Calculated properties

Within r²SCAN, O interstitial in 1:3:2 (In:Ga:Zn) amorphous In-Ga-Zn oxide (charge -1, with O bonded to Zn at 1.93 Å, Zn at 2.12 Å, In at 2.18 Å, Ga at 2.27 Å) (remark: a learned potential made the glass) is found to have a Bader charge on that O atom of -1.13 e. Within r²SCAN, O interstitial in amorphous Ga-Zn-O (Ga:Zn = 5:1) (charge -1, with O bonded to Ga at 1.79 Å, Ga at 1.84 Å) (remark: a learned potential made the glass) is found to have a Bader charge on that O atom of -1.03 e.